Q: What does r2SCAN on HSE06 geometries give for a complex of an aluminum atom occupying a germanium lattice site and an aluminum atom occupying a germanium lattice site in alpha-quartz germanium dioxide in P3121, no. 152 (charge -1, spin 1/2, about C1 symmetry, nucleus: Ge with 4 O at 1.70 to 1.75 Å, 3.66 Å from the atom with the most spin)?
A: The CQ(⁷³Ge) is 24.4 MHz and the spin-up minus spin-down electron count in the atom's Voronoi cell is -0.001 electrons.